MgZnTeSe [R3m] / r²SCAN / 300 K energy gap at the r²SCAN+rVV10 level 1.94 eV
Ba3Te2Se [P-3m1, no. 164] / r²SCAN / 300 K energy gap at the r²SCAN+rVV10 level 1.79 eV
MgSnSb2 [I-42d] / r²SCAN / 300 K energy gap at the r²SCAN+rVV10 level 0.66 eV
In7AlAs8 [F-43m] / r²SCAN / 300 K energy gap at the r²SCAN+rVV10 level 0.30 eV